DFT results

hexagonal SiSn in P6_3mc, hexagonal, biaxially strained by -0.5% in the (0001) plane by TPSS => volume 27.5 Å³/atom
cubic C4SiSn3 in P-43m, cubic, biaxially strained by +1.6% in the (001) plane by PBEsol => electron effective mass 0.38 m_e
LiF in Fm-3m by PBE+D3(BJ) => calculated band gap 9.13 eV [observed: band gap 13.6 eV (NaCl structure)]
trigonal GePb5Sn2 in P3m1, trigonal, +1.5% [0001] uniaxial strain, lateral dimensions fixed by PBEsol => mean distance to the nearest neighbour 2.861 Å, shortest distance from Ge to its first shell of neighbours 2.763 Å, longest distance from Ge to its first shell of neighbours 2.832 Å
tetragonal AlMo in P4/mmm, tetragonal by PET-OMat-S (machine-learned potential) (remark: doubtful: the cell is unstable against strain in DFT) => elastic constant C11 301.3 GPa, elastic constant C12 110.9 GPa, elastic constant C13 118.2 GPa, elastic constant C33 250.7 GPa, elastic constant C44 79.57 GPa
monoclinic GeO6SiSn in P2, monoclinic by r2SCAN => electron effective mass 0.48 m_e
Ti3Nb2Al3 in P63/mcm, +0.75% biaxial strain in the (10-10) plane by PBEsol => volume 17.1 Å³/atom
trigonal GaIn2N4Sc in P3m1, trigonal, at 2.5 gigapascals by HSE06 => calculated band gap 1.89 eV
tetragonal Ba3O9Sn2Ti in P4/mmm, tetragonal by r2SCAN+rVV10 => calculated band gap 2.08 eV
S6TiZr2, nanosheet, uniaxial strain of -1.2% in the sheet plane, transverse to the shortest primitive vector by PET-OMAD-S (machine-learned potential) => energy relative to the unstrained cell 1.168 meV/atom, uniaxial stress, positive in tension -0.870 N/m
trigonal Ag3Al3Cu4 in P3m1, trigonal, biaxially strained by +1.5% in the (0001) plane by EAM (force field) => volume 15.3 Å³/atom
rhombohedral C2HfSi in R3m, rhombohedral by PET-OMat-S (machine-learned potential) (remark: without LO-TO splitting) => highest zone-center phonon 763 cm-1
rhombohedral N2TiZr in R-3m, rhombohedral, biaxially strained by +2% in the (0001) plane by PBEsol => strain normal to the (0001) plane -1.579 %
tetragonal BaCaHf2O6 in P4/mmm, tetragonal by SevenNet-l3i5 (machine-learned potential) => shear modulus (Hill average) 88.18 GPa, Young's modulus (Hill average) 224.0 GPa, elastic constant C11 326.1 GPa, elastic constant C12 83.61 GPa, elastic constant C13 77.75 GPa, elastic constant C33 329.6 GPa
tetragonal BaO2STi in P4/mmm, tetragonal by PBEsol => hole mass (harmonic mean over directions) 0.575 m_e, shear modulus (Hill average) 73.95 GPa, Young's modulus (Hill average) 185.3 GPa, elastic constant C11 235.6 GPa, elastic constant C12 155.5 GPa
cubic AgF6GaK2 in Fm-3m, cubic, cell parameters taken from K2AgInF6 by PBEsol (remark: without LO-TO splitting) => highest zone-center phonon 480 cm-1
CdI2-type hafnium disulphide, under +3.38% shear between [1-100] and [0001] by LDA => calculated band gap 0.73 eV [observed: unstrained HfS2 (P-3m1): band gap 1.96 eV (indirect)]
orthorhombic Na2O2Zn in Ibam, orthorhombic by LDA => electron effective mass 0.29 m_e
Nb2Si4C5 in R-3m by LDA => density of states within about 0.4 eV of the Fermi level 0.218 states/eV per atom
SnS, sheet, -1.5% biaxial strain in its plane by r2SCAN (remark: doubtful: it relaxed to a cell whose proportions differ from the given one's by over 8%) => ionization potential 4.95 eV
orthorhombic perovskite calcium titanium oxide, (001)-plane biaxial strain: +2%, cell clamped out of plane by r2SCAN => calculated smallest direct gap 2.706 eV [observed: unstrained CaTiO3 (orthorhombic perovskite, Pnma): smallest direct gap 3.5 eV (Gamma-Gamma, approximate)]
Sr3Hf2ZrO9 in P4/mmm by r2SCAN => calculated smallest direct gap 4.379 eV
L12 scandium trialuminide, at 8 gigapascals by r2SCAN => volume 15.9 Å³/atom
cubic GeInNi2 in Fm-3m, cubic by PBEsol => lowest optical phonon at the zone centre (negative if imaginary) 113.8 cm⁻¹
rhombohedral GeSi in R3m, rhombohedral, (0001)-plane biaxial strain: +2.4%, cell clamped out of plane by GFN1-xTB (tight binding) => energy relative to the unstrained cell 13.97 meV/atom, mean in-plane stress, positive in tension 3.751 GPa
orthorhombic O8Ti3Zr in C222, orthorhombic, (100)-plane biaxial strain: +2.4%, cell clamped out of plane by GFN1-xTB (tight binding) => energy relative to the unstrained cell 10.37 meV/atom, mean in-plane stress, positive in tension 6.052 GPa
TiHf in P4/mmm by PET-OMAD-S (machine-learned potential) => energy relative to the Pmm2 structure 64.14 meV/atom
wurtzite magnesium telluride in P6_3mc, hexagonal, at 3 gigapascals by PBE => change in volume -7.284 %
alpha-ytterbium dihydride, +2% [100] uniaxial strain, lateral dimensions fixed by HSE06 (remark: 4f levels left out) => calculated smallest direct gap 5.083 eV
Ga3Al2Sb5 in R3m by HSEsol => calculated band gap 1.05 eV [observed: Al0.4Ga0.6Sb (alloy, F-43m): band gap 1.16 eV (300 K, cast ingot, p-type 8.6e17 to 2.8e18 cm-3, optical)]
titanium(III) oxychloride (TiOCl), nanosheet by PBE => work function 5.29 eV
Zn2SSe in Pmc21 by HSE06 => calculated smallest direct gap 2.963 eV